DFT results

F2 on clean Mo(110), coverage 0.89 per nm², reacted: split into 2 × F (on Mo), 1 F-F bond opened
functional: r²SCAN+rVV10
nonlocal dispersion contribution to the adsorption energy: -0.16 eV